Computed values

| Compound | Symmetry | Method | Remark | Magnetic moment [μB/atom] |
|---|---|---|---|---|
| Zr5O3 | I4/mmm, tetragonal | r2SCAN meta-GGA | - | 0.00 |
| Ba2HfNbTe6 | P2/m, monoclinic | r2SCAN meta-GGA | - | 0.00 |
| Er4MgMn | F-43m, cubic | r2SCAN meta-GGA | 4f moments left out | 0.31 |
| MnZr3N5 | P21/m, monoclinic | r2SCAN meta-GGA | - | 0.00 |
| CoGaNbO6 | P42nm, tetragonal | r2SCAN+U | - | 0.00 |
| SnMo2O6 | C2/c, monoclinic | r2SCAN+U+rVV10 | the magnetic order is undecided | 0.22 |
| calcium manganese oxide | Pnma, orthorhombic | SCAN | - | 0.00 |
| BaTa5Ni3 | Cmme | r2SCAN meta-GGA | the magnetic order is undecided | 0.05 |
| Y2PtSe5 | P-3 | r2SCAN+rVV10 | - | 0.00 |
| Cu2Be2GeO5 | P-1 | r2SCAN meta-GGA | - | 0.00 |
| Ni7Fe22O40 | P2, monoclinic | r2SCAN+U | - | 0.00 |
| Lu2RuO5 | P21/c, monoclinic | HSE06 hybrid DFT | - | 0.00 |
| SnMo2O7 | Pnna, orthorhombic | r2SCAN+rVV10 | - | 0.03 |
| tellurium(IV) oxide | Pnma, orthorhombic | r2SCAN+D4 | - | 0.00 |
| ScRu3Au | P-3m1, trigonal | r2SCAN meta-GGA | the magnetic order is undecided | 0.00 |
| trimanganese diphosphide | C2/m, monoclinic | r2SCAN+rVV10 | - | 0.00 |